Simulation summary

V2NbN3 [P-3m1, No. 164] by PBEsol -> mass per unit volume 7.157 g/cm^3, mean nearest-neighbour distance 2.073 Å, a 2.953 Å, lattice parameter c 7.274 Å, average distance from the V site to its 6 nearest neighbors 2.053 Å